Computed values

| Compound | Symmetry | System | Method | Smallest indium–phosphorus separation at maximum stress between atoms that were neighbours at zero strain [Å] | Length of the longest original In–P bond at the stress maximum [Å] | Smallest indium–silicon separation at maximum stress between atoms that were neighbours at zero strain [Å] | Length of the longest original In–Si bond at the stress maximum [Å] |
|---|---|---|---|---|---|---|---|
| InP | F-43m | ordered alloy with Si on 1 of 8 P sites, neutral In8P7Si cell of symmetry F-43m, in tension along [111], other stresses relaxed | r²SCAN | 2.57 | 3.05 | 2.65 | 2.80 |